Q: What does HSE03 give for the neutral V_Ni defect (site 3 of 4) in Mn2PtNi9 in No. 65 (24-atom host supercell)?
A: The near-Fermi-level density of states (DOS, window half-width ≈ 0.4 eV) is 0.303 states/eV per atom, the spin polarization around the Fermi energy is -33.75 %, the net μ_spin per cell is 32.44 μB and the maximum spin magnetic moment on a single atom is 4.035 μB.

Task: estimate the PET-OMat-S (machine-learned potential) result for Pb4SnSeTe4 in R-3m.
Answer: bulk modulus K 38 GPa

Q: What does GGA-PBEsol give for the Sr2Ag(110) surface in No. 12 (slab thickness = 12.0 Å)?
A: The average nearest-neighbour interatomic distance is 3.097 Å, the film thickness t from the outermost nuclear positions is 10.94 Å and the shortest interatomic distance is 2.853 Å.

Task: estimate the GGA-PBEsol result for Mg2YCu2Ge2 in R-3m.
Answer: near-Fermi-level density of states (DOS, window half-width ≈ 0.4 eV) 0.205 states/eV per atom

Q: What does HSE06 give for the neutral V_Nb defect in LaHfNbN3 in No. 11 (24-atom host supercell)?
A: The near-Fermi-level density of states (DOS, window half-width ≈ 0.4 eV) is 0.168 states/eV per atom.

Task: estimate the r²SCAN result for the Ag_Ge defect in β-Ge3N4 (with 16.7% silver).
Answer: theoretical largest eigenvalue gap in the neighborhood of the Fermi level 0.745 eV and theoretical occupied-unoccupied gap 0.000 eV

Task: estimate the r2SCAN+D3(BJ)-ATM result for Cs2VF4 in No. 139 (remark: not the ground state).
Answer: average volume per atom 18.9 A^3/atom

Q: What does rVV10 give for Au substituting for Hf in HfSe3 in P21/m (1 in 8)?
A: The substitution energy is 5.01 eV.

Q: What does r²SCAN give for the Cd2ZnSeTe2(100) surface in No. 36 (slab thickness = 6.6 Å)?
A: The theoretical band gap Eg is 2.11 eV.

Q: What does optB86b-vdW give for the (11-20) surface of alpha-MoB2 in P6/mmm (4.5 Å film) (remark: doubtful: it includes the strain energy of another functional's geometry)?
A: The surface energy σ is 2.67 J/m^2.

Task: estimate the r2SCAN+D3(BJ)-ATM+SOC result for the (010) surface of Sc3SiSe2 in Immm (10.8 Å film).
Answer: theoretical band gap Eg 0.00 eV

Q: What does HSE06 give for the Cr2Rh3(001) surface in No. 139 (slab thickness = 9.1 Å) (remark: doubtful: it includes the strain energy of another functional's geometry)?
A: The surface energy σ is 1.95 J/m^2.

Q: What does r2SCAN+SOC give for Y2Au2Zn3 in C2/m (remark: doubtful: it includes the strain energy of another functional's geometry)?
A: The formation energy per atom is -0.66 eV per atom.

Task: estimate the HSE06 result for a neutral Mg vacancy (11-fold site) in Mg5Sn2 in C2/c (28-atom cell).
Answer: near-Fermi-level density of states (DOS, window half-width ≈ 0.4 eV) 0.299 states/eV per atom

Task: estimate the HSE06 result for Pb substituting for Mg in MgSc3Au2 in Pmc21 (1 in 4) (remark: doubtful: it includes the strain energy of another functional's geometry).
Answer: substitution energy 0.01 eV

Task: estimate the GGA-PBEsol result for ordered Sc0.5In0.5N in No. 26.
Answer: average volume per atom 14.7 A^3/atom

Task: estimate the GGA-PBEsol result for the Se_Sb defect (next to 4 In and 2 Sb) in ordered In0.4Ga0.6Sb in No. 22 (site fraction 1/15).
Answer: substitution energy -0.57 eV

Q: What does r2SCAN+SOC give for Nb6WRh in No. 139?
A: The near-Fermi-level density of states (DOS, window half-width ≈ 0.2 eV) is 0.675 states/eV per atom.

Task: estimate the rev-vdW-DF2 result for PtTa2S2Se4 in C2/m.
Answer: near-Fermi-level density of states (DOS, window half-width ≈ 0.2 eV) 0.173 states/eV per atom

Task: estimate the r2SCAN+rVV10 result for the Au_Pt defect in 1T-PtSe2 (site fraction 1/9) (remark: doubtful: it includes the strain energy of another functional's geometry).
Answer: substitution energy 1.75 eV

Task: estimate the HSE06 result for a thin film exposing the (110) face of MoRu2Al (about 8 Å thick, with platinum in place of the outermost ruthenium).
Answer: near-Fermi-level density of states (DOS, window half-width ≈ 0.2 eV) 0.440 states/eV per atom

Q: What does r²SCAN give for the Co3Zn(11-20) surface in No. 166 (slab thickness = 3.8 Å)?
A: The surface energy σ is 2.20 J/m^2.

Q: What does HSE06 give for the Ge_As defect (site 1 of 3) in In2Al4As3Sb3 in No. 156 (site fraction 1/9)?
A: The theoretical largest eigenvalue gap in the neighborhood of the Fermi level is 0.988 eV and the theoretical occupied-unoccupied gap is 0.000 eV.

Task: estimate the r²SCAN result for the (10-10) surface of BaRuV2O8 in P-3m1 (9.5 Å film).
Answer: net magnetization 0.17 μB/atom